Within ωB97M-V/SMD//B3LYP-D4 with no outer waters, [Ni(HO<sub>2</sub>)(H<sub>2</sub>O)<sub>5</sub>]²⁺ in aqueous solution (octahedral, quartet, ligand bound by 1 O, protonated at O; ligand, in any protonation state: peroxide) (remark: a ligand is largely a radical, so the oxidation state is only formal) is found to have a partial charge on Ni from IAO population analysis of 1.41 e, an IAO fragment charge of the HO<sub>2</sub> ligand of 0.02 e, an average IAO charge per water ligand of 0.12 e, an IAO partial charge of the most positively charged hydrogen atom of 0.449 e and a spin population on Ni of 1.77.
A surface O atom (bonded to 2 H and Al; donating an H bond to F, donating an H bond to O; 0.1 Å above the adsorbate-free surface's top heavy atom) beside reacted HF (split into F (on Al) and H (on O)) on α-Al<sub>2</sub>O<sub>3</sub> with a hydroxylated (1-102) facet carrying terminal OH at 4.1 nm⁻² and bridged OH at 4.1 nm⁻² (adsorbed at a surface density of 0.82 × 10¹⁴ per cm²) was studied in HSE06 ΔSCF on r2SCAN+rVV10 geometries (remark: its lab check passed, but had no case like this; other products may be lower), where its binding energy E<sub>b</sub> of the oxygen 1s level with respect to the vacuum level of the surface without adsorbates (calibrated to one measured line) equals 538.45 eV and its ΔE<sub>B</sub>(O 1s) relative to the substrate line equals 2.69 eV.
Within ωB97X-D3(BJ), the gas-phase protolysis Ni(acac)2 + CH3CH(CH3)OH → Ni(CH3CH(CH3)O)(acac) + Hacac (Hacac: acetylacetone (enol), acac: acetylacetonate) (remark: a ground state's spin is unsure) is found to have a Ni–O bond distance (reacting bond, first reactant) of 1.93 Å, a Mayer bond order in reactant 1 of the Ni–O bond involved in the reaction of 1.03 and a Hirshfeld charge of Ni in the first reactant of 0.42 e.
An O atom (bonded to 1 Ga and 2 Zn at 1.80 to 1.91 Å) in Ga-Zn-O in the amorphous phase (Ga:Zn at. ratio 1:2) (quenched structure 5, no defects) was studied in DFT-r2SCAN (remark: such values missed their lab check; a learned potential made the glass; the sign means little, as η is near 1), where its ¹⁷O QCC (C_Q) equals 5.27 MHz and its quadrupole asymmetry parameter η equals 0.91.
Within r2SCAN+rVV10, the etch step (*N)2(*NH)Si(OH) + H2O(g) + NH3(g) → (*N)2Si(OH)2···*NH2 + NH3(g) (H2O adding across the Si-N back bond (to *NH), with NH3 as the proton's relay) on β-Si3N4(0001) with 6.0 NH2 and 6.0 NH per nm² (1.50 nm² cell) (remark: this method missed its lab check on barriers; a higher saddle may lie on the way; a lower path may exist; the saddle covers only a later part of the step) is found to have a reaction barrier measured from the adsorbed initial state of 2.65 eV and a transition-state energy minus the sum of the isolated reactant energies of 1.68 eV.
Si on La's site in hexagonal La2O3 [P-3m1] (charge 0, spin 1/2, about Cs symmetry) was studied in r2SCAN on HSE06 geometries (remark: this charge is never the stable one; probably depends on the cell's size), where its integrated spin density summed over all La sites equals 0.56 electrons, its integrated spin density summed over all O sites equals 0.43 electrons and its integrated spin density summed over all Si sites equals 0.00 electrons.
A vacancy of Sb in zinc-blende GaSb [F-43m] (net spin 1 μB at charge 0 and 0 μB at charge -1) was studied in r2SCAN + one-dimensional multiphonon theory with HSE06 coupling (remark: one charge is never the lowest (negative U); the same atoms are lower as another defect; one vibration describes it poorly; from an extrapolated curve; such values missed their lab check badly, and real capture can be far faster), where its direct multiphonon hole capture cross-section at 300 K, charge state -1 equals 2.9e-14 cm².
Within HSE06 on r2SCAN+rVV10 geometries, the non-polar Pbcn phase of HfO<sub>2</sub> with 12.5% of the cations replaced by Al and 3.12% of the O sites vacant for charge compensation (Hf<sub>28</sub>Al<sub>4</sub>O<sub>62</sub> SQS supercell, one configuration, matched to the polar phase's (001) plane at 0% biaxial strain, own lowest-energy orientation) (remark: not checked against measurements) is found to have a computed E<sub>gap</sub> (counting any defect levels) of 5.7 eV.
the reaction AlH(CH3)2Cl* → AlH(CH3)2* + Cl* on Al-terminated NiAl(100) was studied in rev-vdW-DF2 (remark: this method puts whole depositions too far uphill; a bond is so stretched that an adsorbate may be little more than its pieces), where its surface reaction energy ΔE, each adsorbate in its own cell equals -0.16 eV.
Within r2SCAN+rVV10, a lone Zn adatom on stepped Rh(111) at the B step (triangular microfacet) (remark: this method missed its lab check on barriers; the slab's magnetism may be an artefact) is found to have an activation energy for adatom hopping on the upper terrace of 0.120 eV, a diffusion barrier for hopping along the lower step edge of 0.337 eV, a step-edge crossing barrier for a downward hop, referenced to the adatom at the upper edge of 0.435 eV, an Ehrlich-Schwoebel (ES) barrier, hopping mechanism, as descent saddle minus terrace saddle of 0.352 eV, an activation energy for step descent via the exchange mechanism, starting at the upper edge of 0.554 eV and an Ehrlich-Schwoebel (ES) barrier, exchange mechanism, as descent saddle minus terrace saddle of 0.472 eV.
Within TASK, TiRuP [P-62m] (remark: not checked against measurements; the lattice has imaginary phonons at 295 K in one or more functionals) is found to have a product of bulk resistivity and electron mean free path for current along a, with constant mean free path of 27.9 ×10⁻¹⁶ Ω m², a ρ₀λ product along c (constant mean free path approximation) of 8.05 ×10⁻¹⁶ Ω m² and an orientation-averaged ρ₀λ figure of merit in the constant-mean-free-path approximation of 15.3 ×10⁻¹⁶ Ω m².
an O vacancy holding one H in amorphous In-Sn-Zn oxide (In:Sn:Zn = 1:1:1) was studied in HISS (remark: a learned potential made the glass; not checked against measurements; leaves out levels buried in the valence band; some of its traps are shallow in r2SCAN, and may ionise in a larger cell), where its site-to-site standard deviation of the filled Kohn-Sham defect level, q = -1 equals 0.36 eV.
Within transition-state theory on r2SCAN+rVV10, a single W adatom on the Cu(111) surface whose outermost layer is one-quarter Ga (remark: not checked against measurements; functionals disagree on its spin; the added element's arrangement is assumed; the prefactor is assumed, and may be tenfold off) is found to have an atomic exchange rate per path, adatom with surface atom, at 25 °C of 95 s⁻¹, an atomic exchange rate per path, adatom with surface atom, at 100 °C of 10000 s⁻¹, an atomic exchange rate per path, adatom with surface atom, at 250 °C of 2.1e+06 s⁻¹ and an atomic exchange rate per path, adatom with surface atom, at 400 °C of 4e+07 s⁻¹.
Within rev-vdW-DF2, the elementary reaction cyclo[CH<sub>2</sub>CH<sub>2</sub>CH<sub>2</sub>CH<sub>2</sub>CH<sub>2</sub>]_ads → cyclo[CH<sub>2</sub>CH<sub>2</sub>CH<sub>2</sub>CH<sub>2</sub>CH]_ads + H_ads over Al/Cu-terminated eta2-CuAl(001) (axis setting b < c < a) (remark: not checked against measurements) is found to have a surface reaction energy ΔE, each adsorbate in its own cell of -0.10 eV.
rhombohedral InGaZnO<sub>4</sub> (R3m) with Ta substituting for 11.1% of the Zn (1.4×10²¹ dopants per cm³) (non-SOC calculation, crystal with distinct Ga and Zn layers, ordered array of charge-neutral dopants, local symmetry C<sub>s</sub>, undoped lattice constants from r2SCAN) was studied in HSE06 on r2SCAN geometries (remark: not checked against measurements; another form is close in energy, and other methods may prefer it), where its valence-band shift ΔE<sub>v</sub> relative to the undoped crystal, aligned at the host cores equals -0.188 eV, its remaining spectral weight at the top of the valence band equals 55 %, its tantalum character of the valence band edge equals 0.2 %, its doping-induced conduction band edge shift (aligned at the host cores) equals -0.319 eV, its Bloch character retained by the conduction band edge equals 99 % and its percentage contribution of tantalum to the conduction band minimum (CBM) equals 0.9 %.
the aqueous equilibrium [WO2(C2H3O2)(OH)2(H2O)]⁻ + C2H4O2 ⇌ [WO2(C2H3O2)2(OH)(H2O)]⁻ + H2O (ligand, in any protonation state: acetate) was studied in PBE0-D3(BJ)/SMD//B3LYP-D4 with no outer waters (remark: not checked against measurements, and ωB97M-V/SMD's mean absolute error on binding constants is 9.3 log units), where its log K value for the reaction at 25 °C equals -1.7.